Simulation summary

We ran r2SCAN on the (110) surface of Tl3TaO4 (I-43m) (another cut) (remark: perhaps lowered by a distortion) and found that its surface energy γ is 0.43 J/m².

When InGeTe2 (10-11) (R-3m, No. 166) is calculated with r2SCAN+rVV10, the surface energy γ is 0.41 J/m².

When Nb3C2N (10-10) (P6_3/mmc, No. 194) is calculated with r2SCAN, the surface energy γ is 1.90 J/m².

When InGeTaO6 (1 0 0) (P4_2nm, No. 102) is calculated with r2SCAN, the surface energy γ is 1.15 J/m².